Simulation summary

compound & case & functional & remark & lower limit of log10 of the uptake rate on Mo(110) over that on hydroxylated Si3N4 (250 °C) & lower limit of log10 of the uptake rate on Mo(110) over that on hydroxylated Si3N4 (350 °C) & upper limit of log10 of the uptake rate on Mo(110) over that on hydroxylated Si3N4 (250 °C) & upper limit of log10 of the uptake rate on Mo(110) over that on hydroxylated Si3N4 (350 °C) \\
\hline
bare Mo(110) versus β-Si3N4(0001) with 6.0 OH and 6.0 NH per nm² & initial uptake of Mo(C6H6)2 with no inhibitor, precursor at 10 Pa & transition-state theory on r2SCAN+rVV10 (no better than guessing on published processes) & this method missed its lab check on sticking probabilities; first steps on ideal surfaces, not a film's selectivity; the limits are for a further step that takes 1 s or no time; the slab has a lower form; this approach missed its lab check on selectivity; uptake on Mo(110) may be too high; uptake on hydroxylated Si3N4 may be too low & 13.4 & 11.9 & 16.3 & 16.5 \\